An I substitutional on Se (site 2 of 4) in MoSSe (No. 6) (substitution level 1/8) was studied in PBE+D3(BJ), where its substitutional energy equals 1.3 eV.
Within DFT-LDA, a P substitutional on Ge (site 2 of 4) in ordered Sn0.125Si0.375Ge0.5 (No. 156) (substitution level 1/16) is found to have a DOS near E_F (about ±0.4 eV) of 0.137 states/eV per atom.
The (0001) surface of ScCd3 (P63/mmc) (7.2 Å film) was studied in r²SCAN, where its average nearest-neighbor distance equals 3.057 Å, its distance between the top and bottom atomic planes of the slab equals 5.034 Å and its separation of the closest pair of atoms equals 3.023 Å.
HfS4Sn (No. 4) was studied in GGA-PBEsol, where its polycrystalline shear wave velocity equals 2.312 km s⁻¹ and its Debye temperature Θ_D from the average sound velocity equals 279.2 K.